DFT-LDA predicts that Si substituting for P (site 2 of 2) in InGa2PAs2 in P3m1 (1 in 8) has a calculated occupied-unoccupied gap of 0.000 eV. r2SCAN meta-GGA predicts that a neutral Y-on-Sc antisite defect (8-fold site) in YSc$_4$Ir$_5$ in P4/mmm (40 atoms per supercell) has a calculated occupied-unoccupied gap of 0.000 eV. DFT (PBEsol) gives a neutral Zn-on-In antisite defect in YInZnS$_3$ in Cmcm (36 atoms per supercell) a calculated occupied-unoccupied gap of 0.229 eV. optB88-vdW predicts that In$_3$Ga$_2$AsSb$_4$ in P1 has a calculated occupied-unoccupied gap of 0.000 eV. DFT (PBEsol) gives Ge substituting for Sb (11-fold site) in Li2Sb in P-62c (1 in 12) a calculated occupied-unoccupied gap of 0.000 eV. DFT-LDA predicts that Ga-site Ge in SC16 GaAs (6.25% Ge-doped) has a calculated occupied-unoccupied gap of 0.000 eV. DFT-LDA predicts that S-site Bi (site 2 of 10) in AgZn$_3$InS$_5$ in P1 (1 out of 20) has a calculated occupied-unoccupied gap of 0.056 eV. r2SCAN-L gives I substituting for Se (site 3 of 6) in HfPt4S4Se6 in Cm (1 in 12) a calculated occupied-unoccupied gap of 0.000 eV.